Task: estimate the DD-PBE0 on HSE06 geometries result for substitutional vanadium on the Si site paired with a C self-interstitial in 4H-SiC (4H polytype, charge +1, spin 1, on the quasi-cubic site of Si, about C3v symmetry, nucleus: C with 3 Si at 1.85 to 1.86 Å and 1 V at 1.97 Å, 1.97 Å from the atom with the most spin, mean of 3 alike) (remark: the ground state is unsure).
Answer: isotropic ¹³C hyperfine coupling constant -1.58 MHz, dipolar part of the ¹³C hyperfine interaction, (A∥ − A$_{iso}$)/2 3.87 MHz and net spin within the atom's Voronoi cell 0.075 electrons

Q: What does r²SCAN+rVV10 give for the reaction Si-H + HBr → Si-Br + H2 of one molecule with one Si-H bond in amorphous SiC:H with a hydrogen content of 42 at.% (simulation cell Si$_{40}$C$_{44}$H$_{60}$) (lowest value found among bonds of this type) (remark: this method missed its lab check on reaction energies; the glass is a bond-switching model)?
A: The net reaction energy (zero at infinitely separated molecule and glass, byproduct evolved as free gas, exothermic negative) is -1.07 eV.